DFT results

an excess Co atom in non-crystalline Y2Si2O7 (defect charge 0, energetically preferred site of each cell, arithmetic mean over cells) was studied in r2SCAN (remark: a learned potential made the glass), where its QTAIM charge of Co equals 0.20 e and its total spin magnetic moment equals 1 μ_B.

Within r2SCAN, an extra Co atom in amorphous WO3 (charge +3, mean over cells) (remark: a learned potential made the glass) is found to have a Bader charge of cobalt (Co) at the beginning of the diffusion hop of 1.71 e, a M_tot at the migration IS of 4 μ_B, a d_min(Co–X), X = any atom, migration initial state of 1.73 Å and a strain energy of the glass in the initial state of migration of 3.50 eV.

A surface Co atom (bonded to 7 Si, and to Hf of the adsorbate; 0.6 Å below the adsorbate-free surface's top heavy atom; one of 3 alike) beside intact adsorbed HfCp(NMe2)3 on bare CoSi2(111), ending in a Si-Co-Si trilayer (coverage 0.91 per nm²) was studied in r2SCAN on r2SCAN+rVV10 geometries (remark: partly dissociated, with a bond stretched by over 18%), where its Bader atomic charge q(Co) in the electronic ground state equals -1.16 e and its Bader charge of Co with the core hole (hole charge included) equals -0.87 e.